When a Bi-on-Ti substitution (Bi_{Ti}) (next to 2 C and 4 N) in TiHfCN in No. 25 (1 in every 8 substituted) is calculated with rev-vdW-DF2 (remark: doubtful: it includes the strain energy of another functional's geometry), the ΔE_sub is 7.93 eV.

We ran MACE-MPA-0 (machine-learned potential) on a Cd-on-Zn substitution (Cd_{Zn}) in ZnReF₆ in No. 148 (1 in every 4 substituted) and found that its ΔE_sub is 0.41 eV.

When a Zn-on-Fe substitution (Zn_{Fe}) in full-Heusler Co₂FeAl (1 in every 8 substituted) is calculated with hybrid DFT (HSE06) (remark: doubtful: it includes the strain energy of another functional's geometry), the ΔE_sub is 1.63 eV.

When Cu substituting for Zn (site 2 of 2) in CdHgZn2Se4 in P1 (1 in 8) is calculated with MACE-MPA-0 (machine-learned potential), the ΔE_sub is 1.03 eV.

When a Nb-on-Ti substitution (Nb_{Ti}) in Ti₃Ir₂Sn₃ in No. 189 (1 in every 9 substituted) is calculated with hybrid DFT (HSE06), the ΔE_sub is 0.59 eV.

We ran PET-OMat-S (machine-learned potential) on a Pd-on-Co substitution (Pd_{Co}) in Ru₆CoAg in No. 123 (1 in every 4 substituted) and found that its ΔE_sub is 0.38 eV.

When a Hf-on-Ta substitution (Hf_{Ta}) (next to 4 As and 2 P) in Ta₃Nb₃AsP₅ in No. 1 (1 in every 12 substituted) is calculated with hybrid DFT (HSE06), the ΔE_sub is -0.30 eV.

When an As-on-P substitution (As_{P}) (next to 4 In) in In₄AlP₄Sb in No. 119 (1 in every 12 substituted) is calculated with PET-OMat-S (machine-learned potential), the ΔE_sub is 0.01 eV.

We ran N12 on a B-on-Ga substitution (B_{Ga}) in β-gallium monosulfide in No. 194 (1 in every 16 substituted) (remark: doubtful: it includes the strain energy of another functional's geometry) and found that its ΔE_sub is 1.41 eV.

We ran DFT (r2SCAN) on a Ga-on-Mo substitution (Ga_{Mo}) in wolframite-type magnesium molybdate (1 in every 4 substituted) and found that its ΔE_sub is 7.43 eV.

We ran DFT (PBEsol) on a Mg-on-Na substitution (Mg_{Na}) in Na₂RuF₆ in No. 162 (1 in every 6 substituted) and found that its ΔE_sub is -1.67 eV.

When a Zn-on-In substitution (Zn_{In}) (site 5 of 5) in In₅Ga₃Se₈ in No. 156 (1 in every 15 substituted) is calculated with SOGGA11 (remark: doubtful: it includes the strain energy of another functional's geometry), the ΔE_sub is 1.54 eV.